DFT results

According to DFT-HSE06, a vacant silicon site in sinoite (disilicon dinitride oxide) (total magnetic moment 1 μB for q = -1 and 0 μB for q = -2, metastable configuration at q = -2) (remark: one charge is never the lowest (negative U); the carrier changes its orbital on the way; from an extrapolated curve; such barriers missed their lab check, and real ones can be far lower) has a height of the crossing point above the initial-state minimum in the configuration coordinate diagram, hole capture at q = -2 of 0.51 eV. At the DD-r2SCAN level, a sulfur dopant on an oxygen site in bixbyite indium oxide (space group No. 206) (spin state with total moment 0 μB for defect charge +2 and 1 μB for defect charge +1) (remark: a lower electronic state was found; one charge is never the lowest (negative U); the host also self-traps holes; such barriers missed their lab check, and real ones can be far lower) shows a height of the crossing point above the initial-state minimum in the configuration coordinate diagram, hole capture at q = +1 of 0.00 eV. According to HISS, carbon at an interstitial site in alpha-alumina (total magnetic moment 0 μB for q = +2 and 1 μB for q = +1, metastable configuration at q = +2) (remark: the same atoms are lower as another defect; one charge is never the lowest (negative U); from an extrapolated curve; such barriers missed their lab check, and real ones can be far lower) has a classical barrier for electron capture at charge state +2 (configuration-coordinate diagram) of 0.04 eV. According to HISS, a defect pair of a silicon interstitial and a tin substitutional in diamond cubic silicon (space group No. 227) (total magnetic moment 1 μB for q = +1 and 0 μB for q = 0, metastable configuration at q = +1) (remark: one charge is never the lowest (negative U); it has rearranged away from the named sites; the pair isn't bound at some charges; one vibration describes it poorly; from an extrapolated curve; such barriers missed their lab check, and real ones can be far lower) has a height of the crossing point above the initial-state minimum in the configuration coordinate diagram, hole capture at q = 0 of 0.43 eV. At the DFT-HSE06 level, gold at an interstitial site in monoclinic hafnium oxide (space group No. 14) (spin state with total moment 1 μB for defect charge 0 and 0 μB for defect charge -1) (remark: one charge is never the lowest (negative U); one vibration describes it poorly; such barriers missed their lab check, and real ones can be far lower) shows a classical barrier for electron capture at charge state 0 (configuration-coordinate diagram) of 0.55 eV and an activation barrier for capture of an electron at charge 0, Marcus model of 0.10 eV. According to HISS, a defect pair of hydrogen at an interstitial site and a hafnium dopant on a silicon site in alpha-quartz silica (total magnetic moment 1 μB for q = 0 and 0 μB for q = -1, metastable configuration at q = 0) (remark: one charge is never the lowest (negative U); one vibration describes it poorly; such barriers missed their lab check, and real ones can be far lower) has a classical barrier for electron capture at charge state 0 (configuration-coordinate diagram) of 0.26 eV, an activation barrier for capture of an electron at charge 0, Marcus model of 0.18 eV, a height of the crossing point above the initial-state minimum in the configuration coordinate diagram, hole capture at q = -1 of 2.19 eV and a non-radiative hole-capture barrier by Marcus theory, starting from charge state -1 of 0.32 eV. At the DFT-r2SCAN level, a magnesium dopant on a silicon site in β-silicon nitride (space group No. 176) (spin state with total moment 1 μB for defect charge -1 and 0 μB for defect charge -2) (remark: from an extrapolated curve; such barriers missed their lab check, and real ones can be far lower) shows a height of the crossing point above the initial-state minimum in the configuration coordinate diagram, hole capture at q = -2 of 0.05 eV and a non-radiative hole-capture barrier by Marcus theory, starting from charge state -2 of 0.02 eV. According to DFT-r2SCAN, a defect pair of hydrogen at an interstitial site and hydrogen at an interstitial site in 4H-silicon carbide (space group No. 186) (spin state with total moment 1 μB for defect charge -1 and 0 μB for defect charge -2) (remark: one charge is never the lowest (negative U); the pair isn't bound at some charges; such barriers missed their lab check, and real ones can be far lower) has a classical barrier for electron capture at charge state -1 (configuration-coordinate diagram) of 0.22 eV and an activation barrier for capture of an electron at charge -1, Marcus model of 0.35 eV.